Computed values

With HISS, we obtain for Hf at the Ca position in Ba7Ca (Fm-3m) (1/4 substitution) (remark: doubtful: a missing or small moment may come from starting with too little spin, or none) an electronic DOS in a window of about ±0.4 eV centered on the Fermi energy of 1.466 states/eV per atom.
With RPA@r2SCAN, we obtain for Sc3AsSeS (Imm2) a mixing enthalpy with respect to Immm Sc3AsSe2 and Immm Sc3AsS2 of 6.325 meV per atom.
With r2SCAN, we obtain for neutral antisite Ca on the Zn sublattice in Ca3Cu2Zn2P4 (P-3m1) (44-atom host supercell) a theoretical widest band gap in the vicinity of the Fermi level of 0.220 eV and a theoretical E_LUMO − E_HOMO of 0.220 eV.
With SOGGA, we obtain for neutral antisite Fe on the Ge sublattice in Fe5Ge (P-3m1) (Fe-rich limit, 36-atom supercell) (remark: doubtful: it includes the strain energy of another functional's geometry) an energy of formation of 0.3 eV.
With HSE06, we obtain for MgB7 (Imma) (remark: doubtful: it includes the strain energy of another functional's geometry) an E_form of -0.1 eV per atom.
With PET-OMat-S (machine-learned potential), we obtain for FeCo3 (I4/mmm) an elastic stiffness coefficient c44 of 117.6 GPa, a Poisson's ratio from the Hill-averaged bulk and shear moduli of 0.316, an isotropic aggregate VP of 5.723 km s⁻¹, a transverse sound velocity vt of the polycrystalline aggregate of 2.969 km s⁻¹ and a Debye temperature from elastic wave velocities of 443.8 K.
With WC, we obtain for a neutral Sb vacancy (next to 3 Pt and 1 Sb) in RhPt3Sb8 (R-3) (24-atom host supercell) an electronic DOS in a window of about ±0.4 eV centered on the Fermi energy of 0.449 states/eV per atom.
Calculations on vanadium at the Cd position in Cd2GeAs4 (Pnma) (1/8 substitution) with r2SCAN yield a substitutional energy of 0.3 eV.